Calculated properties

[PBEsol] Mg₄VN₄ in P4̄3m, no. 215: min. optical phonon freq. at Γ (imag. as negative) = 181.8 1/cm
[PET-OMAD-S (machine-learned potential)] AlSn in P-6m2, -1.5% uniaxial strain along [0001]: min. optical phonon freq. at Γ (imag. as negative) = 113.3 1/cm
[LDA] CaF2-type nickel disilicide, under biaxial strain of +3% in the (001) plane, other dimensions fixed: min. optical phonon freq. at Γ (imag. as negative) = 274.1 1/cm
[MACE-MPA-0+D3(BJ) (machine-learned potential)] SiCl₃ in C2/m, no. 12, +2.25% [010]/[100] shear strain: min. optical phonon freq. at Γ (imag. as negative) = 32.05 1/cm
[PET-OMat-S (machine-learned potential)] PbSi₃CGe₃ in R3m, no. 160: min. optical phonon freq. at Γ (imag. as negative) = 53.07 1/cm
[PBEsol] MnPdAgIn in F-43m: min. optical phonon freq. at Γ (imag. as negative) = 108.3 1/cm
[EAM (force field)] CoPd in P-6m2, +1.5% uniaxial strain along [0001], other dimensions held: min. optical phonon freq. at Γ (imag. as negative) = 111.3 1/cm
[MACE-MPA-0 (machine-learned potential)] Li₂Zn₂InSb in R3m, no. 160: min. optical phonon freq. at Γ (imag. as negative) = -26.25 1/cm
[PBE] h-magnesium oxide in P6₃/mmc, no. 194, biaxial ε∥ = -1.6%, (112̄0) plane: min. optical phonon freq. at Γ (imag. as negative) = 287.2 1/cm, average electronic part of the relative permittivity = 2.963, long-wavelength index of refraction (isotropic average) = 1.721 [measured: unstrained MgO (Fm-3m): electronic permittivity 3 (from n squared); unstrained MgO (periclase, Fm-3m): refractive index 1.737 (single crystal, at 589 nm, synthetic)]
[SevenNet-l3i5 (machine-learned potential)] SrCd₂As₂ in P3̄m1, no. 164: min. optical phonon freq. at Γ (imag. as negative) = 58.01 1/cm
[PBE] ordered Si₀.₅Ge₀.₅ in Imm2, no. 44, biaxial ε∥ = -1%, (001) plane: min. optical phonon freq. at Γ (imag. as negative) = 54.24 1/cm
[MACE-MPA-0 (machine-learned potential)] V₄CN₃ in Cmmm, no. 65: min. optical phonon freq. at Γ (imag. as negative) = 21.46 1/cm
[SevenNet-l3i5+D3(BJ) (machine-learned potential)] BaMgSeTe in R3m: min. optical phonon freq. at Γ (imag. as negative) = 76.33 1/cm
[PET-MAD-S 1.6 (machine-learned potential)] Nb3AsP2 in Cm: min. optical phonon freq. at Γ (imag. as negative) = 118.4 1/cm
[MACE-MPA-0 (machine-learned potential)] BaZnCd₂O₄ in P4/mmm, no. 123: min. optical phonon freq. at Γ (imag. as negative) = -174.2 1/cm
[MACE-MPA-0+D3(BJ) (machine-learned potential)] Mg₂ZnSTe₂ in P3m1, no. 156: min. optical phonon freq. at Γ (imag. as negative) = 26.70 1/cm
[LDA] HfZrS4 in P-3m1: min. optical phonon freq. at Γ (imag. as negative) = 29.34 1/cm
[MACE-MPA-0+D3(BJ) (machine-learned potential)] BaSc₂HfO₆ in R32, no. 155: min. optical phonon freq. at Γ (imag. as negative) = -223.8 1/cm
[MACE-MPA-0 (machine-learned potential)] Cu₂CdMnCl₆ in R3, no. 146 (remark: doubtful: it relaxed to a cell whose proportions differ from the given one's by over 8%): min. optical phonon freq. at Γ (imag. as negative) = 52.79 1/cm
[PET-MAD-S 1.6 (machine-learned potential)] Al2NP in P3m1, -1% biaxial strain in the (0001) plane: min. optical phonon freq. at Γ (imag. as negative) = 171.5 1/cm
[Stillinger-Weber (force field)] wurtzite cadmium selenide in P6₃mc, no. 186, +1% [0001] uniaxial strain: min. optical phonon freq. at Γ (imag. as negative) = 73.50 1/cm
[PET-MAD-S 1.6 (machine-learned potential)] delta-titanium hydride in Fm3̄m, no. 225, -2.4% [111] uniaxial strain: min. optical phonon freq. at Γ (imag. as negative) = 1132 1/cm
[PBEsol] InB₂Sb₂As in Imm2, no. 44: min. optical phonon freq. at Γ (imag. as negative) = 60.44 1/cm
[r2SCAN] hexagonal rubidium antimonide in P6₃/mmc, no. 194: min. optical phonon freq. at Γ (imag. as negative) = 30.77 1/cm